Simulation summary

[r2SCAN] Sr3Ca15Bi2Te16 in C2/m, middle one of the dopant pairs (remark: doubtful: the cells may be in different spin or electronic states, so their differences needn't come from the stated change): interaction energy of the pair (negative for attraction) = -0.209 eV
[HSE06] TaRh5Ga4 in P4/mmm, (110) surface, 8.3 Å film: density of states within about 0.2 eV of the Fermi level = 0.322 states/eV per atom
[r2SCAN] Cd2Zn2SSe3 in R3m, Te substituting for Se (next to 4 Zn), 1 in 12: lattice constant a = 4.127 Å, lattice constant c = 41.04 Å, mean distance from the doped site to its 4 nearest neighbours = 2.607 Å, change in volume per atom = 1.551 %
[LDA] ε-MoO3, bismuth replacing molybdenum (Bi(Mo)), x_Bi = 25% (remark: doubtful: differences from other cells or methods may come from unequal k-meshes, smearings or other settings): largest spin moment on one atom = 0.470 μB
[PBEsol] YInO3 in P63cm, phosphorus replacing oxygen (P(O)) (site 3 of 4), 1-in-18 replacement: substitution energy = 7.04 eV
[LDA] tetragonal BaTiO3 in P4mm, neutral vacant oxygen site (Va(O)) (next to 2 Ti), relative to the pure elements, supercell of 30 atoms (remark: doubtful: it includes the strain energy of another functional's geometry): defect formation energy = 6.13 eV
[HSE12s] Y5InAl2 in Fmmm, neutral yttrium-on-indium antisite (Y(In)), simulation box of 32 atoms: density of states within about 0.4 eV of the Fermi level = 0.904 states/eV per atom
[r2SCAN+rVV10] LiZnCl3, neutral Cl vacancy (4-fold site) in a sheet, 40-atom cell, from the pure elements: defect formation energy = 4.14 eV